[DFT-HSE06] H_i in an amorphous-SiO2 stack bounded by Ru(0001) electrodes, with 1.1 more O atoms per nm², 6.2 Å from the electrode's outer plane at interface 1, in the amorphous SiO2, 10.5×10¹³ per cm² (remark: one site in one model; the defect moves or rebonds away from this site; run without spin): number of Bader electrons that the electrode gains from the defect = -0.62, length of the H atom's shortest bond, to Si = 1.46 Å, Bader charge of the H atom = -0.69 e
[DFT-PBEsol] extra N atom at an interstitial site in an amorphous HfO2 stack between TiN(111) electrodes, O-enriched by 5.2 per nm², 1.6 Å from the outermost electrode layer at interface 1, areal density 8.6×10¹³ cm⁻² (remark: one site in one model; the defect moves or rebonds away from this site): number of Bader electrons that the electrode gains from the defect = -0.38, Bader charge of the N atom = -1.68 e
[LAK] F_O substitution in the TiN(001)/amorphous SiO2/TiN(001) sandwich containing 1.7 extra O per nm², site coordinated to 2 Si and 1 Ti, 2.0 Å from the electrode's surface plane at interface 1, 8.6×10¹³ cm⁻² (remark: one site in one model): number of Bader electrons that the electrode gains from the defect = -0.52, Bader charge of the F atom = -0.90 e
[DFT-r2SCAN] substitutional F at the O site in orthorhombic Hf0.5Zr0.5O2 between TiN(111) electrodes with an excess of 5.6 O per nm², in o-Hf0.5Zr0.5O2, 7.1 Å from the electrode surface plane at interface 1, 2 Hf + 1 Zr site coordination, areal density 6.3×10¹³ cm⁻² (remark: one site in one model): number of Bader electrons that the electrode gains from the defect = 0.01, Bader charge of the F atom = -0.81 e, length of the F atom's shortest bond, to Hf = 2.13 Å